Computed values

At the DFT-r2SCAN level, GaAlP2 in R3m (remark: without LO-TO splitting) shows a highest Γ-point phonon frequency of 443 1/cm. According to DFT-PBEsol, NiK2Sr2O2S2 in I4/mmm (constrained to the Sr2K2NiO2Se2 lattice) has a net spin moment of 0.13 μB/atom. According to DFT-HSE06, VCa3O4 in P2/c (remark: without LO-TO splitting) has a highest Γ-point phonon frequency of 510 1/cm. At the HISS level, TiNi4Cu in F-43m (on the lattice of ScNi4Cu) shows a theoretical band gap of 0.00 eV. At the DFT-PBEsol level, Au3Hf2Mg in P4/mmm shows a heat of formation of -0.52 eV per atom. According to rMS-RPBEl, Mg3PbSe4 in I-42m (remark: doubtful) has an electron effective mass m* of 0.54 m0. At the DFT-PBEsol level, NaRb2P in P63/mmc (-1.5% (0001) biaxial strain) shows a lowest zone-center optical phonon frequency (negative if imaginary) of 49.18 1/cm. At the DFT-HSE06 level, Ga2SrBa2 in P-3m1 (remark: without LO-TO splitting) shows a highest Γ-point phonon frequency of 124 1/cm. According to RS-DDH, ZrMg6O8 in Fm-3m has a theoretical minimum direct energy gap of 7.537 eV. According to DFT-r2SCAN, BiSc4Ag2AsSe4 in C222 has a Γ-point frequency of the computational cell's topmost phonon branch of 276.8 1/cm and an energy of mixing ΔE_mix (reference states: AgSc2AsSe2 and AgSc2BiSe2, both in space group I-4m2) of 1.447 meV per atom. At the DFT-HSE06 level, IrPd2Zn in I4/mmm shows a D(E) averaged from about 0.2 eV below to about 0.2 eV above EF of 0.719 states/eV per atom and an average band velocity magnitude at EF of 3.036 10⁵ m/s. According to DFT-r2SCAN, Cs3KLi2P2 in Pm has an electron effective mass m* of 0.26 m0.